crystal; system; theory; remark; result
OH-terminated α-cristobalite SiO2(101) with 4.9 single Si-OH groups per nm²; "band of the bend of OH bonded to Si (mixed with the Si-O stretch of OH bonded to Si; the higher in wavenumber of 2 such; one mode per cell) at the reacting site before the step O-SiH2I* + H2O → O-SiH2(OH)* + HI (earlier: SiH2I2 binds at O-H and loses I as HI), 1.6 nm² supercell"; DFT (PBEsol); "not checked against measurements; rough, from few k-points"; in-plane IR intensity per cell (x + y) 95 km/mol
otherwise H-covered Si(001)-2×1; band of the Si-C stretch of CH3 bonded to Si (one mode per cell) at the reacting site after the step SiH3CH3(g) → SiH3* + CH3* (at the two atoms of one dimer (bare Si and bare Ge)), 2.4 nm² cell; DFT (PBEsol); "not checked against measurements; the product may have lower forms"; integrated IR absorption intensity per cell, polarised along the surface normal 2.4 km/mol